DFT results

Within rev-vdW-DF2, the band of the Hf-Cl stretch of Cl bonded to Hf (mixed with the wag of NH2 bonded to Si; the higher in wavenumber of 2 such; 2 modes per cell) at the reacting site after the step N-H* + HfCl4 → N-HfCl3* + HCl on β-Si3N4(10-10) functionalized with NH2 at 4.5/nm² and NH at 4.5/nm² (A_cell = 1.3 nm²) (remark: the product may have lower forms) is found to have a mean length of the bonds involved in the stretch of 2.330 Å.
The etch step H(g) → H (on its neighbour Ge), with the surface's Ge-Ge parted (the first reaction of H• near the Ge-Ge chain bond of (*Ge)(*GeF)2GeF) on Ge(110), with one F on each top Ge atom (1.36 nm² cell) was studied in rev-vdW-DF2//r²SCAN+rVV10 (remark: not checked against measurements), where its E(product) − E(separated reactants) equals -1.52 eV.
Co(CO)2(NO)(pyridine) → Co(CO)2(NO) + pyridine, isolated molecules (py: pyridine) was studied in r²SCAN-D4//ωB97X-D3(BJ) (remark: not checked against measurements), where its D_0 equals 1.30 eV.
Within HSE06, N_O-Y_Zr in m-zirconium(IV) oxide (most stable configuration of each charge state) (remark: the supercell may bias an open shell's anisotropy; not checked against measurements) is found to have a change in defect formation energy at -1.5% volumetric strain under hydrostatic deformation, charge state +1, Fermi level at the VBM of 172 meV, a change in defect formation energy at +1.5% volumetric strain under hydrostatic deformation, charge state +1, Fermi level at the VBM of -171 meV, a change in defect formation energy at -2% biaxial strain in the (001) plane for charge state +1, with the Fermi level at the VBM of 259 meV, a change in defect formation energy at +2% biaxial strain in the (001) plane for charge state +1, with the Fermi level at the VBM of -358 meV, a strain-induced shift in formation energy for charge state q = +1 with EF at the valence band maximum, uniaxial stress along [100], ε = -1% of 72 meV and a strain-induced shift in formation energy for charge state q = +1 with EF at the valence band maximum, uniaxial stress along [100], ε = +1% of -76 meV.
Within DD-PBE0 on HSE06 geometries, Mo on Sn's site in rutile SnO2 (P42/mnm) (charge +1, spin 1/2, about D2h symmetry, nucleus: Sn with 6 O at 2.06 to 2.11 Å, 3.73 Å from the atom with the most spin, mean of 4 alike) (remark: the isotropic part lacks core polarization) is found to have a ¹¹⁹Sn isotropic hyperfine parameter of -135 MHz and an anisotropic ¹¹⁹Sn hyperfine coupling constant b (A∥ = a + 2b) of -5.11 MHz.
Within PBEsol + non-self-consistent spin-orbit coupling on rescaled r²SCAN geometries, an unsupported 0.64-nm-thick nanosheet with (110) faces, made of gold dialuminide (AuAl2) (Fm-3m) (3-layer slab) is found to have a DOS at EF of 0.448 states/(eV atom).
the transition state of the gas-phase addition WOF4 + SiH3N(CH3)2 → W(N(CH3)2)(SiH3O)F4 (S = 0 pathway) was studied in ωB97X-D3(BJ), where its distance between the Si and N atoms of the bond being broken equals 2.03 Å, its Mayer bond order for the Si-N bond being cleaved equals 0.56, its r_W–N (forming bond) equals 2.13 Å, its BO_Mayer(W–N) of the forming bond equals 0.69, its r_Si–O (forming bond) equals 1.85 Å and its BO_Mayer(Si–O) of the forming bond equals 0.64.
interstitial O near the interface of a-SiO2 on a-InGaZnO4 (interface model 2) (6.3 Å into the amorphous InGaZnO4 from interface 2, bonded to 1 Ga + 1 In + 1 Zn at charge +2, bonded to 1 Ga + 1 In + 1 Zn at charge -2) was studied in TASK (remark: one site in one model; the glass itself may hold the carrier; the defect moves or rebonds away from this site; not converged with the cell's size; its depth differs with its charge; the same calculation in HSE06 missed its lab check), where its 0/-2 trap level above the valence band edge of amorphous InGaZnO4 equals 0.70 eV.
Within r²SCAN+rVV10//rev-vdW-DF2, chlorine loss from adsorbed SiCl3I (SiCl3I* → SiCl2I* + Cl*) on the Si/Ti-terminated C54-TiSi2(131) slab with bulk axes a < b < c (remark: the same calculation in rev-vdW-DF2 missed its lab check; an adsorbate has partly split; it probably has a faster way to split; further bonds break past the saddle) is found to have a reaction barrier measured from the adsorbed reactant of 0.11 eV.
a single adatom of Sn at a step of type A (square microfacet) on Pt(111) was studied in r²SCAN+rVV10 (remark: this method missed its lab check on metal adatoms; the slab's magnetism may be an artefact), where its energy change on adsorbing a free atom at the step's foot (negative if bound) equals -6.072 eV.
Within PBEsol on r²SCAN geometries, tungsten impurity atoms dissolved in nickel disilicide (NiSi2) (Fm-3m) (chemical potentials bounded by the elemental phases or spontaneous vacancy formation, competing compounds not considered) (remark: the same calculation in r2SCAN missed its lab check) is found to have an equilibrium Ea for Ni-vacancy-assisted diffusion from the ground-state site, Ni-rich of 7.03 eV and an equilibrium activation energy for diffusion by the Ni vacancy mechanism, relative to its most stable site (Si-rich limit) of 4.32 eV.
The reaction S-S + NH3 → S-NH2 + H-S of one molecule with one S-S bond in GeS2 in the amorphous state (at one 2.05 Å bond picked for a low transition state and for a low product, with the attacked S bonded to 1 S and 1 Ge, and the leaving S to 1 S and 1 Ge at an angle of 104° to the bond) was studied in r²SCAN+rVV10 (remark: this method missed its lab check on reaction energies; a learned potential made the glass; other bonds change too), where its energy of reaction from the separated gas molecule and glass, negative when energetically favored equals -0.44 eV.